Calculated properties

With DFT-r2SCAN, we obtain for Sn2InBa6 (Immm, No. 71) a mean Bader charge (Ba) of 0.99 e, a mean Bader charge (In) of -1.98 e and a mean Bader charge (Sn) of -1.75 e.

Calculations on Pd3Ce2Ge5 (Ibam, No. 72) with DFT-r2SCAN yield a mean Bader charge (Ce) of 1.54 e, a mean Bader charge (Pd) of -0.72 e and a mean Bader charge (Ge) of -0.18 e.

With r²SCAN+rVV10, we obtain for Bi2Cd3Br2 (P-1, No. 2) a mean Bader charge (Cd) of 0.49 e, a mean Bader charge (Bi) of -0.15 e and a mean Bader charge (Br) of -0.59 e.

With DFT-r2SCAN, we obtain for InCu2Pt5 (Pbam, No. 55) a mean Bader charge (Pt) of -0.37 e, a mean Bader charge (Cu) of 0.42 e and a mean Bader charge (In) of 1.00 e.

With r²SCAN+U, we obtain for Sr3CuFe2O9 (P-3m1) a mean Bader charge (Sr) of 1.64 e, a mean Bader charge (Cu) of 1.37 e, a mean Bader charge (Fe) of 1.95 e and a mean Bader charge (O) of -1.13 e.

Calculations on Sc3ZnAl3Ge2 (P-62m) with DFT-r2SCAN yield a mean Bader charge (Sc) of 1.46 e, a mean Bader charge (Zn) of -2.08 e, a mean Bader charge (Al) of 0.82 e and a mean Bader charge (Ge) of -2.39 e.

With r²SCAN+U, we obtain for NpLiCl5 (C2/c, No. 15) a mean Bader charge (Li) of 0.91 e, a mean Bader charge (Np) of 2.38 e and a mean Bader charge (Cl) of -0.66 e.

With DFT-r2SCAN, we obtain for GaNbPd2 (P4/mmm, No. 123) a mean Bader charge (Pd) of -0.75 e, a mean Bader charge (Nb) of 0.93 e and a mean Bader charge (Ga) of 0.57 e.

With DFT-r2SCAN, we obtain for IrVTa2 (P4_2/mmc, No. 131) a mean Bader charge (Ta) of 0.78 e, a mean Bader charge (V) of 0.80 e and a mean Bader charge (Ir) of -2.36 e.

With DFT-r2SCAN, we obtain for IrNi2YB (P4/mmm, No. 123) a mean Bader charge (Y) of 1.75 e, a mean Bader charge (Ni) of -0.17 e, a mean Bader charge (Ir) of -1.09 e and a mean Bader charge (B) of -0.31 e.

Calculations on ThLi2K2Te4 (C2/m, No. 12) with r²SCAN+rVV10 yield a mean Bader charge (K) of 0.81 e, a mean Bader charge (Li) of 0.87 e, a mean Bader charge (Th) of 2.05 e and a mean Bader charge (Te) of -1.35 e.

Calculations on CoGe3 (Cmce, No. 64) with DFT-r2SCAN yield a mean Bader charge (Co) of -0.23 e and a mean Bader charge (Ge) of 0.08 e.

With DFT-r2SCAN, we obtain for RuZnTeO6 (P4_2nm, No. 102) a mean Bader charge (Zn) of 1.45 e, a mean Bader charge (Ru) of 1.96 e, a mean Bader charge (Te) of 3.32 e and a mean Bader charge (O) of -1.12 e.

Calculations on Ba4YMn3O12 (R-3m) with r²SCAN+U yield a mean Bader charge (Ba) of 1.61 e, a mean Bader charge (Y) of 2.19 e, a mean Bader charge (Mn) of 1.97 e and a mean Bader charge (O) of -1.21 e.

With DFT-r2SCAN, we obtain for FeRh5Pd2 (I4/mmm) a mean Bader charge (Fe) of 0.81 e, a mean Bader charge (Rh) of -0.13 e and a mean Bader charge (Pd) of -0.08 e.

Calculations on Zr10Ga6N (P-31m) with DFT-r2SCAN yield a mean Bader charge (Zr) of 1.21 e, a mean Bader charge (Ga) of -1.70 e and a mean Bader charge (N) of -1.93 e.

With r²SCAN+rVV10, we obtain for LuCs3As2S8 (P-1, No. 2) a mean Bader charge (Cs) of 0.83 e, a mean Bader charge (Lu) of 2.02 e, a mean Bader charge (As) of 1.20 e and a mean Bader charge (S) of -0.86 e.

With DFT-r2SCAN, we obtain for In8Ir2Sr (Pbam, No. 55) a mean Bader charge (Sr) of 1.35 e, a mean Bader charge (Ir) of -1.31 e and a mean Bader charge (In) of 0.16 e.

With DFT-r2SCAN, we obtain for Ca2Rh4GaAs3 (P-4m2) a mean Bader charge (Ca) of 1.42 e, a mean Bader charge (Rh) of -0.59 e, a mean Bader charge (Ga) of 0.44 e and a mean Bader charge (As) of -0.31 e.

With DFT-r2SCAN, we obtain for Ga2YLaO6 (Pmc2_1, No. 26) a mean Bader charge (La) of 2.14 e, a mean Bader charge (Y) of 2.26 e, a mean Bader charge (Ga) of 1.99 e and a mean Bader charge (O) of -1.40 e.

Calculations on In4MgCa (Immm, No. 71) with DFT-r2SCAN yield a mean Bader charge (Ca) of 1.36 e, a mean Bader charge (Mg) of 1.40 e and a mean Bader charge (In) of -0.69 e.

With DFT-r2SCAN, we obtain for Nb5B2P (I4/mcm, No. 140) a mean Bader charge (Nb) of 0.89 e, a mean Bader charge (B) of -1.36 e and a mean Bader charge (P) of -1.72 e.

Calculations on C6H4Cl2MnN2 (P21/c) with r²SCAN+rVV10 yield a mean Bader charge (Mn) of 1.44 e, a mean Bader charge (C) of 0.36 e, a mean Bader charge (N) of -1.30 e, a mean Bader charge (H) of 0.13 e and a mean Bader charge (Cl) of -0.74 e.

With DFT-r2SCAN, we obtain for KNO (C2/m, No. 12) a mean Bader charge (K) of 0.86 e, a mean Bader charge (N) of -0.03 e and a mean Bader charge (O) of -0.83 e.